Computed values

SnTiMg2 in P4/mmm, No. 123, magnesium-site cadmium, 1 in 16; r2SCAN+rVV10; DOS within ~0.4 eV of E_F 0.575 states/eV per atom
Al5Ni2TaTi2 in P4/mbm, No. 127, neutral antisite tantalum on the nickel sublattice, 40-atom cell; DFT (r2SCAN); DOS within ~0.4 eV of E_F 0.574 states/eV per atom
Sn3GeSi10 in Cm, No. 8; r2SCAN-L; DOS within ~0.4 eV of E_F 0.082 states/eV per atom
GaPd14V in P4/mmm, No. 123; vdW-DF-cx; DOS within ~0.4 eV of E_F 1.137 states/eV per atom
ZnNi2Sc in P4/mmm, No. 123, neutral scandium vacancy, 32-atom cell; DFT (LDA); DOS within ~0.4 eV of E_F 0.481 states/eV per atom
Ca2PdCuP2 in P-6m2; r2SCAN+SOC; DOS within ~0.4 eV of E_F 0.298 states/eV per atom
Ga3Au4Sb3 in P3m1, No. 156, gold-site silver (site 3 of 4), 1 in 12; HISS; DOS within ~0.4 eV of E_F 0.290 states/eV per atom
Ir2Ru7Nb3 in P-4m2, No. 115, neutral iridium vacancy, 48-atom cell; MGGAC (remark: doubtful: the average over energy may be far from the value at the Fermi level itself, and can even change the other way); DOS within ~0.4 eV of E_F 0.960 states/eV per atom
PtLu2 in Pnma, No. 62; r2SCAN+SOC; DOS within ~0.4 eV of E_F 0.812 states/eV per atom
AlCuAgTi in P4mm, No. 99, neutral antisite aluminum on the silver sublattice, 32-atom cell; hybrid DFT (HSE06); DOS within ~0.4 eV of E_F 0.413 states/eV per atom
Ag2Pd5La in C2/m, No. 12; DFT (r2SCAN); DOS within ~0.4 eV of E_F 0.268 states/eV per atom
VSiC2 in P3m1, No. 156; vdW-DF-cx; DOS within ~0.4 eV of E_F 0.380 states/eV per atom
SnInY4C2 in P-6m2, No. 187, neutral indium interstitial, 32-atom cell; DFT (PBEsol); DOS within ~0.4 eV of E_F 0.461 states/eV per atom
Zn4CuHf5 in P4/mmm, No. 123, neutral zinc vacancy (site 2 of 2), 40-atom cell; DFT (PBEsol); DOS within ~0.4 eV of E_F 0.719 states/eV per atom
Al8Mo2W in C2/m, No. 12, aluminum-site gallium (next to 8 Al, 3 Mo and 1 W), 1 in 24; EV93; DOS within ~0.4 eV of E_F 0.197 states/eV per atom
Ni7As2Te in I4/mmm, No. 139, nickel-site zinc (12-fold site), 14.3% Zn; LDA+SOC; DOS within ~0.4 eV of E_F 0.721 states/eV per atom
Sn4NiMn in I422, No. 97; revTPSS; DOS within ~0.4 eV of E_F 0.604 states/eV per atom; spin polarisation in the vicinity of the Fermi level -20.84 %; maximum spin magnetic moment on a single atom 2.933 Bohr magnetons
Pd9Nb2Y in P4/mmm, No. 123, neutral palladium vacancy (site 2 of 4), 24-atom cell; DFT (r2SCAN); DOS within ~0.4 eV of E_F 0.668 states/eV per atom
InAgAu in P3m1, No. 156, indium-site lead (site 4 of 4), 1 in 16; DFT (PBEsol); DOS within ~0.4 eV of E_F 0.297 states/eV per atom
Co5IrRu4 in P3m1, No. 156, cobalt-site copper (site 1 of 5), 20% Cu; DFT (PBEsol); DOS within ~0.4 eV of E_F 0.951 states/eV per atom; spin polarisation in the vicinity of the Fermi level -21.65 %; total spin magnetic moment of the cell 6.181 Bohr magnetons; maximum spin magnetic moment on a single atom 1.702 Bohr magnetons
ordered Si1.5Ge0.5C in P1, No. 1, silicon-site indium (site 1 of 6), 1 in 12; DFT (PBEsol); DOS within ~0.4 eV of E_F 0.116 states/eV per atom
Mo8Ta3 in C2/m, No. 12, tantalum-site tungsten (site 2 of 2), 1 in 9; hybrid DFT (HSE06); DOS within ~0.4 eV of E_F 0.383 states/eV per atom
WP2 (tungsten diphosphide) in C2/m, No. 12, neutral tungsten interstitial, 36-atom cell; HISS; DOS within ~0.4 eV of E_F 0.262 states/eV per atom
Pd2PtBa in C2/m, No. 12, neutral palladium vacancy, 36-atom cell; r2SCAN+rVV10; DOS within ~0.4 eV of E_F 0.615 states/eV per atom